Simulation summary

crystal & symmetry & case & theory & remark & result \\
\hline
amorphous In-Ga-Zn oxide (In:Ga:Zn = 10:1:1) & - & O atom (bonded to 2 In and 1 Ga; 2.80 Å from the defect) at interstitial H (charge -1; as H on metal; nearest metals In at 1.9 Å, In at 2.3 Å, In at 2.9 Å, Ga at 3.1 Å and Ga at 3.4 Å) & LAK on r²SCAN geometries & such values missed their lab check; a learned potential made the glass; usually not the lowest form at this charge & ¹⁷O C_Q 3.73 MHz \\
perovskite SrTiO3 with 1 Mg for Ti and 1 O vacancy in 4 formula units & - & lowest arrangement found, stress-free, space group Pm, pseudocubic axes a ≤ b ≤ c, single domain at 0 K and fixed strain & LDA & the same calculation in r2SCAN+rVV10 missed its lab check; a very soft mode makes the permittivity uncertain along one axis; the cell is polar, so this may be a frozen ferroelectric's response; omits the quantum motion that keeps real SrTiO3 non-polar & mean static dielectric constant ε$_0$ 93.6; ε$_s$ along a 57.4; static dielectric constant along b 68.9; c-axis static κ 155 \\
germanium (Ge) & - & carbon-fluorine pair (C$_{\mathrm{Ge}}$–F$_{\mathrm{i}}$), at the measured lattice, charge -1, atom: F with 4 Ge at 2.11 to 2.58 Å and 1 C at 2.67 Å, part of the defect & PBEsol ΔSCF on r²SCAN geometries & such values missed their lab check, which had only other elements; one k-point can split like atoms by about 0.3 eV & F 1s core-level binding energy shift relative to interstitial F in charge state -1 0.77 eV \\
m-hafnium oxide & - & lanthanum-hydrogen pair (La$_{\mathrm{Hf}}$–H$_{\mathrm{i}}$), spin-polarized, total moment 1 μB at charge state -1 and 0 μB at charge state -2, not the lowest-energy structure but a metastable one at charge state -1 & r²SCAN & one charge is never the lowest (negative U); the host also self-traps holes; from an extrapolated curve; such barriers missed their lab check, and real ones can be far lower & classical hole-capture energy barrier from the crossing of the configuration-coordinate curves, initial charge -2 0.07 eV \\
the gas-phase silylation TaCl5 + SiH2Cl2 → Ta(SiHCl2)Cl4 + HCl & - & - & PBE0-D3(BJ)//ωB97X-D3(BJ) & not checked against measurements & ΔH of reaction at 298 K 107.8 kJ mol⁻¹ \\
aqueous [RuO$_3$(OH)(H$_2$O)] complex & - & trigonal bipyramidal, doublet & B3LYP-D4/C-PCM with no outer waters & - & length of the O–H bond to the most positive H atom 0.973 Å; zero-point energy 124.7 kJ mol⁻¹; number of atoms directly bonded to the ruthenium atom 5 \\
W(110) (clean surface) & - & reaction MoCl5 → MoCl4* + Cl* at a full inhibitor layer of 1,3-diisopropylimidazol-2-ylidene (bound by IiPr → C9H15N2* + ½ H2; 1.3 per nm²), lateral cell area 1.48 nm², under 10 Pa of gas & transition-state theory on optB88-vdW//r²SCAN+rVV10 & not checked against measurements; an unconfirmed saddle; other bonds change too; the inhibitors move aside, over an unknown barrier; with estimated vibrations & common logarithm of the rate coefficient for the reverse process (per second) at 400 °C 8.9 \\
otherwise hydrogen-terminated Si(001) 2x1 surface & - & reaction GeH3* + H* → GeH2* + H2(g) (elimination from an adsorbed fragment; the group's H leaves with the other site's H) at the two atoms of one dimer (Ge-GeH3 and Ge-H), surface supercell of 2.36 nm² & transition-state theory on rev-vdW-DF2//r²SCAN+rVV10 & not checked against measurements; may be too high, as the path was followed without spin & log10 of the rate constant in s⁻¹ at 400 °C 1.0; log10 of the rate constant in s⁻¹ at 600 °C 4.1; log10 of the rate constant in s⁻¹ at 800 °C 6.0; log10 of the rate constant in s⁻¹ at 1000 °C 7.4 \\
gas-phase reaction Ru(tfac)3 → Ru(tfac)2 + tfac & - & tfac: trifluoroacetylacetonato & a collision-limit estimate on ωB97M(2)//PBE0-D3(BJ) & not checked against measurements & upper bound on log10(k∞/s⁻¹) at 200 °C -17.3; upper bound on log10(k∞/s⁻¹) at 300 °C -10.5; upper bound on log10(k∞/s⁻¹) at 400 °C -5.7 \\
reaction Ni(CH2CHCH2)Cp(g) + 1/2 Si2H6(g) → NiSi(s) + 8/5 CpH(g) + 17/10 H2(g) & - & - & optB88-vdW//rev-vdW-DF2 & this method missed its lab check, putting depositions too far uphill & E$_{elec}$(products) − E$_{elec}$(reactants) -1.34 eV; reaction Gibbs energy at 200 °C with all gaseous species at partial pressures of 1 bar -2.41 eV; reaction Gibbs energy at 300 °C with all gaseous species at partial pressures of 1 bar -2.61 eV; reaction Gibbs energy at 400 °C with all gaseous species at partial pressures of 1 bar -2.81 eV \\
amorphous In-Ga-Zn-O (In:Ga:Zn = 5:1:3) & - & In atom (bonded to 6 O; to 5 O without the defect; 3.84 Å from the defect) at an O vacancy (charge 0; the missing O was bonded to 4 In; nearest metals In at 1.7 Å, In at 1.9 Å, In at 2.1 Å, In at 2.6 Å and Zn at 3.2 Å) & r²SCAN & such values missed their lab check, which had only other elements; a learned potential made the glass; it may ionize in a larger cell & nuclear quadrupole interaction constant C_Q(¹¹⁵In) -159 MHz; quadrupole asymmetry parameter η 0.33 \\
Σ37 (743)[-111] symmetric tilt grain boundary in CsCl-type RuAl & - & - & r²SCAN & may depend on the cell's size & min. Al-Al interatomic distance, d$_{min}$ 2.62 Å; d$_{min}$(Al-Ru) 2.42 Å; min. Ru-Ru interatomic distance, d$_{min}$ 2.50 Å \\
shorted metal-ferroelectric-metal structure of Pca2_1 HfO$_2$(001) with Ag(111) as top and bottom electrodes & - & 8 cation planes thick, fcc Ag strained to fit the film, abrupt single-domain model, polarization counted from cubic fluorite, at the interface that the polarization points away from & r²SCAN+rVV10 & not checked against measurements & O(film)–Ag(electrode) contacts per unit interface area 11.5 per nm²; minimum distance between O in the film and Ag in the electrode 2.12 Å; average contact length d$_{avg}$ from oxygen in the film to silver in the electrode 2.30 Å; Hf(film)–Ag(electrode) contacts per unit interface area 19.1 per nm²; minimum distance between Hf in the film and Ag in the electrode 3.33 Å; average contact length d$_{avg}$ from hafnium in the film to silver in the electrode 3.55 Å \\
beryllium–boron neutral-atom pair in isolation & - & lowest-energy state found, with respect to the isolated atoms & scalar-relativistic CCSD(T) & not checked against measurements & interaction energy at a separation of 0.6 Å 47.85 eV; interaction energy at a separation of 0.7 Å 32.64 eV; interaction energy at a separation of 0.8 Å 23.05 eV; interaction energy at a separation of 0.9 Å 16.19 eV; interaction energy at a separation of 1 Å 11.09 eV; interaction energy at a separation of 1.1 Å 7.352 eV \\
W(110) (clean) vs. a-SiO$_2$ (4.1 OH nm⁻²) & - & initial uptake of tricarbonyl(1,3-cyclohexadiene)ruthenium with no inhibitor, precursor partial pressure 10 Pa & transition-state theory on optB88-vdW//r²SCAN+rVV10 (no better than guessing on published processes) & r2SCAN+rVV10 missed its lab check on sticking probabilities; first steps on ideal surfaces, not a film's selectivity; one patch of a glass that a learned potential made; the limits are for a further step that takes 1 s or no time; the slab has a lower form; this approach missed its lab check on selectivity; uptake on SiO2 may be too low; uptake on W(110) may be too high & lower bound on log10(r$_{uptake}$ on W(110) / r$_{uptake}$ on SiO$_2$) at 150 °C 1.5; lower bound on log10(r$_{uptake}$ on W(110) / r$_{uptake}$ on SiO$_2$) at 250 °C 2.3; lower bound on log10(r$_{uptake}$ on W(110) / r$_{uptake}$ on SiO$_2$) at 350 °C 2.8; orders of magnitude by which uptake on W(110) is faster than on SiO$_2$ at 150 °C, upper limit 10.0; orders of magnitude by which uptake on W(110) is faster than on SiO$_2$ at 250 °C, upper limit 10.7; orders of magnitude by which uptake on W(110) is faster than on SiO$_2$ at 350 °C, upper limit 9.7 \\
unsupported ($\bar{1}$01) nanosheet comprising 8 cationic layers of m-ZrO$_2$ (P21/c) & - & after adsorption of 3 HF per 35 Å² on each of the two surfaces & r²SCAN+rVV10 & not checked against measurements; sensitive to the arrangement of H; the k-mesh can miss a band edge & electron affinity measured from the bulk E$_C$ to the mean of the two surface vacuum levels 3.83 eV \\
α-alumina & R$\bar{3}$c & aluminum monovacancy, charge -1, spin 1, about C1 symmetry, nucleus: O with 3 Al at 1.87 to 1.94 Å, with the most spin, mean of 2 alike & HSE06 & - & net p-electron spin within the atom's projector augmented-wave sphere 0.646 electrons \\
V_O defect in amorphous In-Ga-Zn oxide, In/Ga/Zn = 3/2/1 & - & structure 6, 174 atoms per cell & HISS + transition-state theory with r²SCAN prefactors & a learned potential made the glass; not checked against measurements; the highest saddle's energy is only estimated & log10 D (cm²/s) at 100 °C, E$_F$ at the CBM, with trapping in charge state 0 -21.6; log10 D (cm²/s) at 200 °C, E$_F$ at the CBM, with trapping in charge state 0 -17.1; log10 D (cm²/s) at 300 °C, E$_F$ at the CBM, with trapping in charge state 0 -14.1; log10 D (cm²/s) at 400 °C, E$_F$ at the CBM, with trapping in charge state 0 -12.0 \\
gaseous SiI & - & name: iodosilylidyne radical & binary-encounter-Bethe (BEB) theory on Hartree-Fock orbitals with an ωB97M-V threshold & not checked against measurements & total cross section for ionization by electron impact at 50 eV 9.65 Å²; total cross section for ionization by electron impact at 70 eV 9.26 Å²; total cross section for ionization by electron impact at 100 eV 8.29 Å²; total cross section for ionization by electron impact at 200 eV 5.85 Å²; total cross section for ionization by electron impact at 500 eV 3.14 Å²; total cross section for ionization by electron impact at 1000 eV 1.83 Å² \\
H-terminated Si(100)-(2×1) (one H per dimer atom) & - & etch step (*Si)2(*SiH)CH + F2(g) → (*Si)2CHF + *SiHF (F2 breaking the C-Si dimer bond; C in place of the reacting Si atom), in-plane cell area of 1.18 nm² & HSE06-D3(BJ)//r²SCAN+rVV10 & its k-points omit Γ, so the gap may be too wide; the product probably lies well above its usual form & calculated post-step slab gap (thin slab, incl. surface states, free of gaseous products) 2.15 eV; E$_{HOMO}$ of the reacted slab (E$_{vac}$ = 0, any gas product removed) -5.63 eV; lowest unoccupied orbital energy ε$_{LUMO}$ of the slab relative to E$_{vac}$ (post-step, any volatile product removed) -3.49 eV \\
cobalt aluminide (CoAl) & Pm$\bar{3}$m & Co randomly substituted for Al, 11.8 per 100 lattice sites, i.e. 24% of the Al sublattice, ferromagnetic initialization & PBEsol & - & typical nearest-neighbor distance d(Al–Al) 2.80 Å; typical shortest Al–Co distance for each Al atom 2.41 Å; typical nearest-neighbor distance d(Co–Co) 2.41 Å \\
Ni_4 cluster adsorbed on Rh(111) & - & putative global minimum, unreacted with the surface & RPBE & the same calculation in r2SCAN+rVV10 missed its lab check & E$_b$/n relative to isolated adatoms (positive = attractive) 0.35 eV; single-atom removal energy, referenced to an isolated adatom on the surface 0.50 eV; energy per atom relative to the bulk metal 0.59 eV; cluster binding energy per atom with respect to atoms in vacuum (> 0 if bound) 3.55 eV; reaction energy for dissociation into adsorbed fragments of 2 and 2 atoms 0.82 eV \\
a-In-Ga-O (cation ratio In:Ga = 2:1) & - & O atom (bonded to 4 In; 2.34 Å from the defect) at interstitial H (charge -1; as a hydroxyl; nearest metals Ga at 2.4 Å, In at 2.6 Å, In at 2.6 Å, Ga at 2.8 Å and In at 2.9 Å) & LAK on r²SCAN geometries & such values missed their lab check; a learned potential made the glass; metals trap two of the electrons, and in HSE06 such forms are almost never as stable as charge +1 & ¹⁷O C_Q 1.74 MHz \\
a-SiO$_2$ with an OH site density of 4.1 sites/nm² & - & reaction toluidine → C7H8N* + H* (by N-H scission, opening one of the surface's Si-O bonds; toluidine = p-toluidine), lateral cell area 1.45 nm², under 10 Pa of gas & transition-state theory on optB88-vdW//r²SCAN+rVV10 & r2SCAN+rVV10 missed its lab check on sticking probabilities; one patch of a glass that a learned potential made; the product can fall back, so it assumes a further step that takes 1 s; the slab has a lower form; with estimated vibrations & log10 of the net rate per site in s⁻¹ at 150 °C, for this reaction in the absence of competing ones -10.6; log10 of the net rate per site in s⁻¹ at 250 °C, for this reaction in the absence of competing ones -10.8; log10 of the net rate per site in s⁻¹ at 350 °C, for this reaction in the absence of competing ones -11.5; log10 of the net rate per site in s⁻¹ at 450 °C, for this reaction in the absence of competing ones -12.0 \\
polar orthorhombic (Pca21) Hf$_{0.5}$Zr$_{0.5}$O$_2$ with Gd on 12.5% of the cation sites and Nb on 12.5% of the cation sites & - & zero stress, single Hf$_{12}$Zr$_{12}$Gd$_4$Nb$_4$O$_{64}$ SQS, homogeneous polarization switching via Pbcm, O ions crossing the cation planes & HSE06 on r²SCAN+rVV10 geometries & 4f levels left out & calculated E$_g$ (at the transition state) 4.53 eV \\
bixbyite indium oxide & Ia$\bar{3}$ & tin-vacancy pair (Sn$_{\mathrm{In}}$–V$_{\mathrm{In}}$), charge -2, on the In site with 6 O at 2.18 Å and the In site with 6 O at 2.13 to 2.23 Å, atom: O with 3 In at 2.04 to 2.12 Å, 2.5 Å from the defect & r²SCAN ΔSCF & such values missed their lab check & O 1s BE shift vs. pristine crystal -1.51 eV; initial-state term of ΔE$_B$(O 1s) (defective minus perfect crystal) -1.61 eV; screening contribution to the O 1s binding-energy shift with respect to the pristine crystal 0.10 eV \\
reaction Ta(NH2)(Cp)* → Ta(Cp)* + NH2* on N-terminated ε-TaN(10-11) & - & - & rev-vdW-DF2 & - & d$_{TS}$(Ta-N), breaking bond 3.55 Å; ν$_{imag}$ of the transition state (magnitude, slab frozen) 119 cm-1; net adsorbate charge at the transition state from Bader analysis 0.14 e; ΔZPE‡ (forward) -0.03 eV \\
polar orthorhombic (Pca21) ZrO$_2$ with Er on 6.25% of the cation sites and compensating vacancies on 1.56% of the O sites & - & (001) film, 0% biaxial strain, Zr$_{30}$Er$_2$O$_{63}$ SQS cell, single domain, axis 1 = long axis, axis 3 ∥ P (fluorite reference) & r²SCAN+rVV10 & not checked against measurements & piezoelectric stress constant e33 -1.49 C m⁻²; piezoelectric stress constant e31 -1.24 C m⁻²; piezoelectric stress constant e32 -1.77 C m⁻²; piezoelectric stress constant e15 -0.17 C m⁻²; piezoelectric stress constant e24 0.71 C m⁻² \\
the gas-phase reaction Si(NMe2)3(NiPr2) → SiH(NMe2)3 + iPrN=CMe2 & - & - & r²SCAN-D4//PBE0-D3(BJ) & not checked against measurements & enthalpy change of the reaction at 298 K 114.2 kJ mol⁻¹ \\
bare Cu(111) slab & - & O atom (in CH3O; bonded to C, and to 3 Cu of the surface) of reacted Ge(OMe)4 (split into C3H9GeO3 (on Cu) and CH3O (on Cu)), coverage = 1.14/nm2 & RPBE ΔSCF on r²SCAN+rVV10 geometries & not checked against measurements; other products may be lower & core-level O 1s binding-energy shift (relative to O bonded to C and Ge in gaseous Ge(OMe)4, after adding the adsorbate-free surface's work function) -2.15 eV \\
reduced-density amorphous InGaZnO$_4$ (ρ = 5.24 g cm⁻³) & - & O atom (neighbours Zn at 2.03 Å (which has 4 O), Zn at 2.05 Å (4 O), In at 2.16 Å (5 O), In at 2.26 Å (5 O); 2.39 Å from the defect) at interstitial H (charge 0; as H on metal; nearest metals Zn at 1.7 Å, Zn at 1.8 Å, In at 3.0 Å, Zn at 3.1 Å and Ga at 3.5 Å) & r²SCAN & a learned potential made the glass; the structure isn't a minimum in HSE06; this form is never the stable one in HSE06 & isotropic component of the ¹⁷O hyperfine tensor -39.1 MHz; principal value of A(¹⁷O) with the smallest magnitude -16.6 MHz; intermediate-magnitude principal value of the ¹⁷O hyperfine tensor -17.0 MHz; principal ¹⁷O hyperfine coupling constant of largest magnitude -83.9 MHz \\
short-circuited metal-insulator-metal stack (metal: Cu(111), insulator: wurtzite Al$_{0.75}$Sc$_{0.25}$N(0001)) & - & 8 cation planes thick, ordered alloy with zigzag chains of the rarer cation, fcc Cu strained to fit the film, abrupt single-domain model, at the interface that the polarization points away from & r²SCAN+rVV10 & not checked against measurements & Sc(film)–Cu(electrode) contacts per unit interface area 11.1 per nm²; minimum distance between Sc in the film and Cu in the electrode 2.75 Å; average contact length d$_{avg}$ from scandium in the film to copper in the electrode 3.03 Å \\